Calculated properties

At the DFT-r2SCAN level, an O atom (bonded to 4 Zn; 2.76 Å from the defect) at interstitial H (charge -1; as H on metal; nearest metals Zn at 1.7 Å, Zn at 1.7 Å, Zn at 2.2 Å, Zn at 2.8 Å and Zn at 3.4 Å) in gallium zinc oxide (amorphous, 1 Ga per 5 Zn) (remark: such values missed their lab check; a learned potential made the glass; usually not the lowest form at this charge) shows a quadrupole coupling C_Q of ¹⁷O of -1.83 MHz and a field-gradient asymmetry η of 0.79. At the r2SCAN ΔSCF level, the O atom (of those within 4 Å) whose 1s level changes most at an O vacancy holding two H (charge 0) in indium gallium oxide (amorphous, 1 In per 1 Ga) (remark: not checked against measurements; a learned potential made the glass; some sites include a lasting rearrangement of the glass) shows a core-level O 1s binding-energy shift (relative to its element's mean in the defect-free film, mean over 8 sites) of -0.02 eV, a core-level O 1s binding-energy shift (relative to its element's mean in the defect-free film, lowest of 8 sites) of -0.52 eV, a core-level O 1s binding-energy shift (relative to its element's mean in the defect-free film, highest of 8 sites) of 1.01 eV and a scatter (1σ) of the core-level O 1s binding-energy shift (over 8 sites) of 0.54 eV. According to DFT-r2SCAN, an O atom (neighbours Ga at 1.82 Å (which has 4 O), Zn at 1.92 Å (4 O), In at 2.15 Å (5 O); 2.73 Å from the defect) at an O vacancy with one H 2.3 Å away (charge -1; as H on metal; the missing O was bonded to 1 Ga and 3 Zn; the metals nearest to the vacant site are Ga at 1.5 Å, Zn at 1.7 Å, Zn at 1.7 Å, Zn at 2.6 Å and In at 3.4 Å) in amorphous multicomponent oxide with In, Ga and Zn cations in a mole ratio of 1:3:6 (remark: such values missed their lab check; a learned potential made the glass; metals trap two of the electrons, and in HSE06 such forms are almost never as stable as charge +1) has a quadrupole coupling C_Q of ¹⁷O of 4.42 MHz and a field-gradient asymmetry η of 0.21. At the DFT-r2SCAN level, platinum dialuminide (space group No. 225) (fluorite-type structure, in hydrostatic tension) shows a lowest phonon frequency (over a small supercell's wavevectors without the translations, negative if imaginary, at 8% mean linear strain) of 1.44 THz and a lowest phonon frequency (over a small supercell's wavevectors without the translations, negative if imaginary, at 10% mean linear strain) of 0.61 THz. According to PBEsol on r2SCAN geometries, amorphous GeSe with one added Ru atom (Fermi level at mid-gap) (remark: not checked against measurements; a learned potential made the glass) has a most stable charge state of 0.00 e. According to DFT-r2SCAN, cadmium diffusing by the vacancy mechanism in niobium carbide (space group No. 225) (on Nb's site, paired with a vacancy of Nb) has a Bader charge of Cd (in the lowest state) of 0.97 e, a magnetic moment of Cd (in the lowest state) of 0 μB, a relaxation volume (in the lowest state) of 1.2 Å³ and a shortest Cd-C distance (in the lowest state) of 2.34 Å. According to DFT-PBEsol, niobium cluster (n = 6) on a bare RuAl(110) substrate (lowest form found, unreacted with the surface) (remark: the same calculation in r2SCAN+rVV10 missed its lab check) has a binding energy per atom against isolated adatoms (positive if bound) of 0.00 eV, an energy to detach one atom as an isolated adatom of -0.04 eV, an energy per atom relative to the bulk metal of 0.46 eV, an energy to split into adsorbed clusters of 4 and 2 atoms of 0.72 eV and an energy to split into adsorbed clusters of 3 and 3 atoms of 0.81 eV. According to LDA on r2SCAN+rVV10 geometries, a shorted MIM capacitor with a wurtzite Zn0.67Mg0.33O(0001) dielectric and Ta(110) electrodes (8 cation planes thick, ordered alloy with zigzag chains of the rarer cation, bcc Ta strained to fit the film, single domain) (remark: the same calculation in r2SCAN+rVV10 missed its lab check; an interface reacted; carriers spilled into the film in r2SCAN+rVV10, so barriers and fields reflect a pinned band edge, not the interface; includes any change in the interface's bonding) has a change in the electron barrier on polarization switching (pointing away from the electrode minus toward it) of -0.04 eV. According to DFT-HSE06, technetium replacing aluminum (Tc_Al) in alpha-alumina (space group No. 167) (charge +1, spin 3/2, about C3 symmetry, nucleus: O with 3 Al at 1.88 to 2.05 Å and 1 Tc at 2.00 Å, 2.0 Å from the atom with the most spin, mean of 3 alike) has a principal ¹⁷O hyperfine value (smallest in size) of -1.67 MHz, a principal ¹⁷O hyperfine value (middle in size) of 3.12 MHz, a principal ¹⁷O hyperfine value (largest in size) of -4.53 MHz and a core-polarization part of the isotropic ¹⁷O hyperfine coupling of 1.71 MHz. At the HSE06 on r2SCAN+rVV10 geometries level, layered hexagonal phase of GaN containing strontium at 16.7% and germanium at 16.7% of the cation sites, constrained to stay flat (stress-free, one quasi-random Ga32Sr8Ge8N48 cell) (remark: this method missed its lab check) shows a computed band gap (counting any defect levels) of 1.63 eV. According to DFT-PBEsol, Mg,W-codoped polar orthorhombic ZrO2 (Pca2₁) with 6.25% Mg and 6.25% W on the cation sites (stress-free, one quasi-random Zr28Mg2W2O64 cell, uniform polarization reversal through the tetragonal structure) (remark: not checked against measurements) has a switching barrier of 31.5 meV per formula unit, an energy of the reversed state relative to the start, with the dopants left in place of -2.1 meV per formula unit and a spontaneous polarization (half the charge switched along c) of 53.4 μC/cm². At the r2SCAN ΔSCF on r2SCAN+rVV10 geometries level, a surface Hf atom (bonded to 5 O, and to O of the adsorbate; 1.1 Å below the adsorbate-free surface's top heavy atom) beside intact adsorbed CF3COOH on bare m-HfO2(-111) surface (coverage 0.76 per nm²) (remark: its lab check passed, but had no case like this; its calibration, in a metal, may not carry over; at best metastable, as a reacted form is lower; a bond of the surface opens; less sure for a transition metal in a compound) shows a core-level Hf 4f7/2 binding energy (from the vacuum level of the adsorbate-free surface, calibrated to one measured line) of 21.53 eV. According to DD-PBE0 on HSE06 geometries, Mg on C's site next to O on C's site in C (space group Fd-3m) (charge 0, spin 1, about Cs symmetry, nucleus: C with 4 C at 1.53 to 1.55 Å, 2.32 Å from the atom with the most spin, mean of 2 alike) (remark: the ground state is unsure) has an isotropic ¹³C hyperfine coupling a of 21.2 MHz, an axial ¹³C hyperfine coupling b (A∥ = a + 2b) of 2.62 MHz and a net spin on the atom (in its Voronoi cell) of 0.043 electrons. At the rev-vdW-DF2 level, SiH2I adsorbed on a Ni/Si-terminated NiSi(111) slab already carrying 1.3 iPr-amd per nm² (1.54 nm² cell, iPr-amd: N,N'-diisopropylacetamidinate) shows a net Bader charge on the adsorbate of -0.23 e, a work function change on adsorption of 0.27 eV and a highest harmonic wavenumber of the adsorbate of 2214 cm-1. According to r2SCAN on r2SCAN+rVV10 geometries, a surface In atom (bonded to 3 As, and to N of the adsorbate; level with the adsorbate-free surface's top heavy atom) beside the adsorbed product of the step SiH3(NiPr2) → SiH3* + NiPr2* on InAs(110) (clean surface) (coverage 0.64 per nm²) (remark: the product may have lower forms) has a Bader charge of In (ground state) of 1.05 e and a Bader charge of In (with the core hole, counting its charge) of 1.19 e. At the rev-vdW-DF2 with HSE06 band edges level, lithium replacing boron (Li_B) in cubic boron arsenide (with the pure elements as reservoirs) (remark: not checked against measurements) shows a formation energy with Fermi level in mid gap of 1.80 eV and a most stable charge with Fermi level in mid gap of -1 e. At the RPBE//rev-vdW-DF2 level, CHC adsorbed on (110)-oriented, Al/Ir-terminated IrAl after predeposition of 15.6 Al atoms per nm² (1.02 nm² cell) (remark: the same calculation in rev-vdW-DF2 missed its lab check on clean surfaces) shows a formation energy (against CH4(g) and H2(g)) of 4.15 eV and a change in adsorption energy from the clean surface (positive if weaker) of 0.61 eV. At the r2SCAN on HSE06 geometries level, cobalt replacing zirconium (Co_Zr) in monoclinic zirconia (space group No. 14) (charge 0, spin 5/2, about C1 symmetry, nucleus: O with 3 Zr at 2.13 to 2.30 Å and 1 Co at 2.15 Å, 2.15 Å from the atom with the most spin) (remark: in a test radical the isotropic part was over 25% off the all-electron value) shows an isotropic ¹⁷O hyperfine coupling a of -9.61 MHz and an axial ¹⁷O hyperfine coupling b (A∥ = a + 2b) of -2.62 MHz. At the one-shot HSE06 on r2SCAN+rVV10 orbitals and geometries level, a free-standing (101) film of 6 cation layers cut from tetragonal (P42/nmc) Hf0.5Zr0.5O2 (indexed on a 3.6 × 3.6 × 5.2 Å cell, Hf and Zr in alternate planes, 1×2 cell, bare, doped with 2 Y for Hf and 1 O vacancy per 90 Å² cell, dopants in the second cation layer at the face with the lower vacuum level before doping) (remark: the same calculation in r2SCAN+rVV10 missed its lab check) shows a segregation energy from the film's middle (negative if favorable) of -0.498 eV per Y. According to DFT-HSE06, tantalum replacing aluminum (Ta_Al) in normal spinel magnesium aluminate has a distance from the Ta atom to its nearest neighbour, O (charge +2) of 1.97 Å, a displacement of the Ta atom from the lattice site (charge +2) of 0.00 Å, a distance from the Ta atom to its nearest neighbour, O (charge +1) of 1.98 Å, a displacement of the Ta atom from the lattice site (charge +1) of 0.00 Å, a distance from the Ta atom to its nearest neighbour, O (charge 0) of 2.08 Å and a displacement of the Ta atom from the lattice site (charge 0) of 0.00 Å. According to DFT (LDA), Hf0.5Zr0.5O2 with the monoclinic P21/c structure, Ba acceptors on 6.25% of the cation sublattice, O-site vacancies (3.12%) providing charge compensation (clamped to the polar phase's (111) plane at 0% biaxial strain, in its own lowest orientation, one quasi-random Hf15Zr15Ba2O62 cell) (remark: not checked against measurements) has a shortest edge of the pseudocubic cell of 5.099 Å, a middle edge of the pseudocubic cell of 5.120 Å and a longest edge of the pseudocubic cell of 5.371 Å. At the binary-encounter-Bethe (BEB) theory on G0W0 levels//ωB97X-D3(BJ) level, gaseous PtMe2(cod) (name: (1,5-cyclooctadiene)dimethylplatinum) (remark: not checked against measurements) shows a peak total electron-impact ionization cross section of 36.8 Å² and an electron energy at the peak of the ionization cross section of 70 eV. At the DFT-r2SCAN level, Ni migration by the vacancy mechanism in Nb4N3 (space group I4/mmm) (on Nb's site, paired with a vacancy of Nb) (remark: not checked against measurements) shows a solute-vacancy binding energy (positive if they attract) of 0.39 eV. According to r2SCAN with HSE06 band edges, interstitial Pd in MgZnO2 (space group Pmc21) (an ordered alloy) (remark: a lower state may be missing; less sure for a partly filled d or f shell; an unsure finite-size correction; the host's gap may be too narrow) has a transition level above valence band (+3/+2) of 0.52 eV, a transition level below conduction band (+3/+2) of 3.35 eV, a transition level above valence band (+2/+1) of 1.40 eV and a transition level below conduction band (+2/+1) of 2.46 eV. At the r2SCAN+rVV10 level, a free-standing SnO2(110) thin film (rutile, P42/mnm, 6 cation layers) (2×1 cell, bare, doped with 1 Ti for Sn per 43 Å² cell, dopants in the outermost cation layer) (remark: not checked against measurements) shows a mean effective coordination number of Ti of 4.3, a mean bond length of Ti of 1.916 Å, a mean Bader charge of Ti of 2.30 e and a mean change in the bond vectors far from the dopants of 0.00 Å. At the DFT-r2SCAN level, substitutionally H-doped Zn2SnO4 (P4122) (3.12% of O sites, 1.5×10²¹ cm⁻³) (periodic array of neutral dopants, site beside 3 Zn and 1 Sn, at the undoped r2SCAN lattice, site symmetry 1, no spin-orbit coupling) (remark: the same calculation in HSE06 missed its lab check) shows an optical effective mass along c (undoped host with as many electrons in rigid bands) of 0.465 m_e and an optical effective mass perpendicular to c (undoped host with as many electrons in rigid bands) of 0.474 m_e. At the DD-r2SCAN + one-dimensional multiphonon theory with HSE06 coupling level, a fluorine–silicon defect pair (F_i–Si_Ga) in IGZO (space group No. 10) (with its cations ordered, net spin 1 μB at charge +1 and 0 μB at charge 0, in a metastable form at charge 0) (remark: the same atoms are lower as another defect; one vibration describes it poorly; the carrier changes its orbital on the way; from an extrapolated curve; near or past the s-wave limit, so it only shows fast capture; such values missed their lab check badly, and real capture can be far faster) shows a direct multiphonon capture cross-section at 300 K (hole capture at charge 0) of 4e-14 cm². At the RPBE on r2SCAN geometries level, Bi on Ti's site in amorphous Ti42Si8N50 (mean over sites) (remark: not checked against measurements; a learned potential made the glass; some hops differ from the host atom's; some hops don't start from their lowest state; only 2 sites gave a value; sites were chosen for an easy hop of the host's atom) shows a binding energy to a neighbouring Ti vacancy (positive if they attract) of 0.51 eV and an activation energy of the vacancy hop relative to Ti's own (barrier difference less binding) of -1.14 eV. According to TASK, an O vacancy near the interface of HfO2 on Ge(001) (0.4 Å into the amorphous HfO2 from interface 1, the upper (001) face of Ge against HfO2, at a site bonded to 2 Ge + 1 Hf) (remark: one site in one model; a nearby site is lower; a lower state of another sort isn't counted; includes a wider rearrangement of the stack; the carrier is trapped on other atoms nearby; a lower structure may be missing; a broken-symmetry spin state; the same calculation in HSE06 missed its lab check) has an effective correlation energy U (charge +1) of -0.32 eV. According to PBEsol on rescaled r2SCAN geometries, sulfur trapped by the aluminum vacancy in Al3Ru2 (space group No. 139) (the lowest of the inequivalent Al sites, S next to 4 Ru and 5 Al) (remark: not checked against measurements) has a binding energy of interstitial S to the vacancy (positive if they attract, without zero-point energy) of 4.80 eV and a binding energy of interstitial S to the vacancy (positive if they attract, with zero-point energy from r2SCAN) of 4.82 eV. According to ωB97M-V/SMD//B3LYP-D4, the first transition state in the aqueous cleavage of the Mo-O bond of MoO2(OH)-OMoO2OH (a cluster model of MoO3) by HF (4 further explicit waters, etchant at 1 mol/L, a path on which the metal first binds the new group; at this point: Mo-F forms and H transfer) has a Mo-O Wiberg bond order (bond to the leaving group) of 0.91, an intrinsic atomic orbital charge on the central Mo of 1.92 e, an intrinsic atomic orbital charge on the leaving O of -0.81 e and a Mo-F Wiberg bond order (forming bond) of 0.08. According to r2SCAN with half a core hole, an O atom (neighbours Zn at 1.93 Å (which has 4 O), In at 2.12 Å (6 O), In at 2.15 Å (6 O), Zn at 2.16 Å (5 O)) in indium zinc oxide (amorphous, 5 In per 1 Zn) (defect-free, quenched sample 7, 1 eV broadening, energy scale calibrated to ZnO's measured peak) (remark: not checked against measurements; a learned potential made the glass) has a peak cross-section of the O K-edge absorption (1st of 3 peaks) of 0.85 Mb, a peak cross-section of the O K-edge absorption (2nd of 3 peaks) of 0.92 Mb and a peak cross-section of the O K-edge absorption (3rd of 3 peaks) of 0.89 Mb.